Crystal	Space group	System	Method	Remark	Result
cubic zinc telluride	-	P–vacancy complex (P(Te)–V(Te)), charge +1, Cs symmetry, local vibrational mode: the 2nd highest of 4	PBEsol at r2SCAN's lattice	-	harmonic wavenumber (64-site cell, one k-point) 344 cm-1
H-covered 4H-SiC(000-1) face (H:C = 1:1 in the top layer) after 12.2 H per nm² are replaced by Cl	-	removal of one surface atom as SiCl4(g), 0.98 nm² supercell	r2SCAN+rVV10	not checked against measurements; a rebuilt layer, which a real surface needn't reach; an upper bound; on the hexagonally stacked one of this polytype's two terraces	removal energy (at the easiest site found, with any ligands taken from the surface) 5.84 eV
ZrSiO4	I41/amd	vacancy of Zr next to interstitial H, charge -1	r²SCAN	-	Bader charge of O (one atom 1.5 Å from the defect's centre) -1.50 e; Bader charge of O (mean over 2 atoms 2.1 Å from the defect's centre) -1.46 e; Bader charge of O (one atom 2.4 Å from the defect's centre, the lower in value of 2 sorts there) -1.45 e; Bader charge of O (one atom 2.4 Å from the defect's centre, the higher in value of 2 sorts there) -0.79 e; Bader charge of O (one atom 2.6 Å from the defect's centre) -1.46 e; Bader charge of Si (one atom 2.8 Å from the defect's centre) 3.19 e
amorphous In-Ga-Zn oxide (In:Ga:Zn = 2:1:2)	-	In atom (bonded to 5 O at 2.06 to 2.39 Å), defect-free, quenched sample 5	r²SCAN	such values missed their lab check, which had only other elements; a learned potential made the glass; the sign means little, as η is near 1	quadrupole coupling C_Q of ¹¹⁵In -309 MHz; field-gradient asymmetry η 0.91